First-principles data

[DFT (PBEsol)] InRu2LuY2 in I4/mmm: longitudinal speed of sound in a polycrystal = 4.177 km/s, transverse speed of sound in a polycrystal = 2.239 km/s, elastic Debye temperature = 270.7 K
[rSCAN] ZnAgMg in I4mm (remark: doubtful: it includes the strain energy of another functional's geometry): formation energy = -0.12 eV per atom